Simulation summary

Q: What does GW (G₀W₀@r2SCAN) give for CdHgBe2Te4 (P3m1)?
A: The calculated band gap is 1.48 eV.

Q: What does DFT-PBEsol give for Zn2PtO4 (Cmmm) (remark: without LO-TO splitting)?
A: The highest zone-center phonon is 580 cm⁻¹.

Task: estimate the HSEsol+SOC result for InSnSb (P3m1) ([0001] axis strained uniaxially by -0.75%).
Answer: density of states within about 0.2 eV of the Fermi level 0.303 states/eV per atom, energy relative to the unstrained cell 0.259 meV/atom and uniaxial stress, positive in tension -0.297 GPa

Q: What does rVV10 give for TiNbSe4 (P2/m)?
A: The formation energy is -0.92 eV per atom.